{"formula": "Cs2 Se4 Tl1 V1", "sg": "I-42m", "case": "lead incorporated on the thallium sublattice (Pb_{Tl}), site fraction 1/4", "xc": "LDA", "total spin moment ms of the cell [Bohr magnetons]": 0.915, "largest atomic spin magnetic moment [Bohr magnetons]": 0.518}
{"formula": "Ga1 In1 N2", "sg": "R3m", "case": "carbon incorporated on the nitrogen sublattice (CN) (next to 1 Ga and 3 In), site fraction 1/14", "xc": "r²SCAN", "total spin moment ms of the cell [Bohr magnetons]": 1, "largest atomic spin magnetic moment [Bohr magnetons]": 0.237}